Calculations on tetragonal ordered AuBr<sub>0.5</sub>I<sub>0.5</sub> (P-42<sub>1</sub>m) (ε_[110] = -1%, uniaxial) with GW (G0W0@HSE06) yield a calculated band gap of 2.5 eV.

With HSE06, we obtain for MgHg2Pb2S5 (Imm2) a calculated band gap of 1.5 eV.

In experiments on In0.5Al0.5N (alloy, wurtzite, P63mc), the optical gap is 2.56 eV (film, sputtered on sapphire, degenerate n-type 10^20-10^21 cm-3, Burstein-Moss shifted). With PBEsol, we obtain for rhombohedral ordered In<sub>0.5</sub>Al<sub>0.5</sub>N (R3m) (biaxially strained by +1.6% in the (10-10) plane, cell otherwise fixed) a calculated band gap of 0.6 eV.

With HSE06, we obtain for tetragonal PtCu intermetallic (P4/nmm) a calculated band gap of 0.0 eV.

Experiment gives unstrained SiC (2H, P63mc) a band gap of 3.2 eV. With PBEsol, we obtain for wurtzite silicon carbide ((11-20) biaxial strain, ε = +0.8%) a calculated band gap of 2.1 eV.

Calculations on monoclinic CdSnZn<sub>2</sub>Te<sub>4</sub> (cadmium tin zinc telluride) (C2/m) with AM05 yield a calculated band gap of 0.0 eV.

With WC, we obtain for rhombohedral YNi<sub>2</sub>In intermetallic (R-3m) a calculated band gap of 0.0 eV.

With HSE06, we obtain for NbAuAl2 (P4/mmm) (+2% biaxial strain in the (100) plane, other dimensions held) a calculated band gap of 0.0 eV.